Simulation summary

| Formula | Symmetry | System | Functional | Remark | Result |
|---|---|---|---|---|---|
| amorphous InGaZnO_x (In/Ga/Zn molar ratio 2/1/3) | - | O atom (bonded to 2 In and 2 Zn; 3.63 Å from the defect) at an O vacancy holding two H (charge +2; as one H on metal and a hydroxyl; the missing O was bonded to 2 In and 2 Zn; nearest metals In at 2.1 Å, In at 2.2 Å, Zn at 2.6 Å, Zn at 3.1 Å and Zn at 3.2 Å) | LAK on r2SCAN geometries | such values missed their lab check; a learned potential made the glass; the sign means little, as η is near 1 | ¹⁷O quadrupole coupling constant (C_Q) -2.87 MHz |
| α-AlF₃(01-12) plus one AlF₃ unit | - | reaction Al* + 3 F* + 3 CH3COOH(g) → Al(CH3COO)3(g) + 3 HF(g) at the added Al atom (originally bonded to 5 F), surface area of 1.92 nm² per cell | HSE06-D3(BJ)//r2SCAN+rVV10 | r2SCAN+rVV10 missed its lab check on which materials etch | energy change of the overall reaction per etched atom 2.78 eV |
| gaseous Cr(CO)5(PH3)⁻ | - | doublet, in loosely held pieces, anion of: pentacarbonyl(phosphine)chromium | ωB97X-D3(BJ) | - | minimum interatomic separation between Cr and C 1.816 Å; distance between the chromium and phosphorus atoms 3.931 Å |
| titanium monosilicide | Pnma | Cu in solid solution, rich limits from the elemental reference phases or the onset of spontaneous vacancy formation, neglecting secondary compound phases | r2SCAN | this method missed its lab check; this route is in doubt | activation energy for Si-vacancy-mediated diffusion at equilibrium under Ti-rich conditions, referenced to the most stable site 4.21 eV; Q (V_Si mechanism, equilibrium, Si-rich, from the most stable site) 5.82 eV |